## Ba3NiO4 in R-3c, biaxially strained by +0.5% in the (0001) plane
PBEsol results
computed energy band gap: 0.55 eV

## Pb3CdSnTe5 in R3m, ordered R3m structure with 21% unlike-atom pairs
HSE06 results
computed energy band gap: 0.72 eV

## MnPd5 in Amm2, uniaxially strained by -1.5% along [100]
r2SCAN results
computed energy band gap: 0.00 eV

## Li8ZrSnO8 in Amm2
evGW0@PBEsol results
computed energy band gap: 5.86 eV